Calculated properties

Ba4Co (Pm-3m) | DFT-HSE06 | ΔHf 0.40 eV per atom
Hg2ZnTe3 (P-3m1) | DFT-HSE06 | ΔHf -0.12 eV per atom
Sb4Ta2O11 (P-1) | DFT-PBEsol | ΔHf -2.03 eV per atom
Mg3RuPd2InPb2 (Amm2) | DFT-HSE06 | ΔHf -0.36 eV per atom
InCdBi (Pnma) | DFT-r2SCAN | ΔHf 0.08 eV per atom
Zr2Fe2Cu (C2/c) | DFT-HSE06 | ΔHf 0.49 eV per atom
K4PtP2 (R-3m) | DFT-r2SCAN | ΔHf -0.49 eV per atom
MgHg2SeTe2 (Immm) | WC (remark: doubtful: it includes the strain energy of another functional's geometry) | ΔHf -0.41 eV per atom